Calculated properties

PBEsol+DMFT gives Co2PtCu4Al3 (space group P3m1) a largest long-lived d-shell local moment in the paramagnetic state of 0.954 μB and a largest equal-time local magnetic moment of any d shell of 1.556 μB.